1. orthorhombic Ta6CrMo5 in #71, -1.5% isotropic strain within the (010) plane: r2SCAN D(E) averaged from about 0.4 eV below to about 0.4 eV above E_F 0.768 states/eV per atom, ΔE vs. the undeformed cell 9.038 meV atom⁻¹, average in-plane stress (tensile positive) -6.266 GPa
2. Ag3AuIn8 in I4122: r2SCAN (remark: doubtful) D(E) averaged from about 0.4 eV below to about 0.4 eV above E_F 0.344 states/eV per atom
3. trigonal Si6C5Sn in #156, at p = 1.5 GPa: r2SCAN+rVV10 D(E) averaged from about 0.4 eV below to about 0.4 eV above E_F 0.224 states/eV per atom
4. triclinic Pd2Cu13 in #2, -1.5% isotropic strain within the (001) plane: GAM D(E) averaged from about 0.4 eV below to about 0.4 eV above E_F 0.308 states/eV per atom
5. hexagonal Nb4GaC3 in #194: LDA D(E) averaged from about 0.4 eV below to about 0.4 eV above E_F 0.311 states/eV per atom
6. hexagonal Sc3As2Se in #194, lattice fixed to that of Sc3As2Te: PBEsol D(E) averaged from about 0.4 eV below to about 0.4 eV above E_F 0.338 states/eV per atom
7. Sn2Si5C4Ge3 in R3m, at 1.5 GPa: r2SCAN+rVV10 D(E) averaged from about 0.4 eV below to about 0.4 eV above E_F 0.176 states/eV per atom
8. orthorhombic Mo3RuIrPt in #38, at p = 4 GPa: r2SCAN D(E) averaged from about 0.4 eV below to about 0.4 eV above E_F 0.744 states/eV per atom
9. trigonal LaEu2Al6Ge6 in #162: MS-PBEl D(E) averaged from about 0.4 eV below to about 0.4 eV above E_F 0.846 states/eV per atom, spin polarization P close to the Fermi level 79.10 %, maximum local spin moment 6.564 Bohr magnetons
10. HfTa2Pt2S10 in C2/m, at 1.5 GPa: rev-vdW-DF2 D(E) averaged from about 0.4 eV below to about 0.4 eV above E_F 0.288 states/eV per atom
11. rhombohedral Ti6Fe7 in #166: PBEsol D(E) averaged from about 0.4 eV below to about 0.4 eV above E_F 1.156 states/eV per atom, spin polarization P close to the Fermi level 1.50 %, maximum local spin moment 1.132 Bohr magnetons
12. tetragonal Ni3Pt5Si4 in #121, I-42m ordering, 42% unlike pairs: LAK D(E) averaged from about 0.4 eV below to about 0.4 eV above E_F 0.389 states/eV per atom
13. trigonal PdNi3Au3In5 in #156: HSE06 D(E) averaged from about 0.4 eV below to about 0.4 eV above E_F 0.364 states/eV per atom
14. orthorhombic MnFeSn in #62, -2.4% isotropic strain within the (001) plane: PBEsol D(E) averaged from about 0.4 eV below to about 0.4 eV above E_F 0.811 states/eV per atom, spin polarization P close to the Fermi level -34.73 %, maximum local spin moment 2.650 Bohr magnetons, ΔE vs. the undeformed cell 13.90 meV atom⁻¹, average in-plane stress (tensile positive) -6.586 GPa
15. orthorhombic Pt2Al in #51, +3% biaxial strain parallel to (001), zero out-of-plane strain: TASK D(E) averaged from about 0.4 eV below to about 0.4 eV above E_F 0.240 states/eV per atom
16. monoclinic CuPtCo2O4 in #13: r2SCAN (remark: doubtful: two programs disagree under PBEsol) D(E) averaged from about 0.4 eV below to about 0.4 eV above E_F 0.259 states/eV per atom